Calculated properties

La2Zn2Sn3 in Cmcm by r2SCAN meta-GGA => V/N 26.0 Å3/atom
Ca4TaN4 in P-1 by r2SCAN meta-GGA => Pugh's ratio B/G 2.39, compressional wave velocity 5.73 km/s, shear wave velocity 2.97 km/s, average sound velocity 3.32 km/s, TD 388 K, κ_min 1.0 W/m-K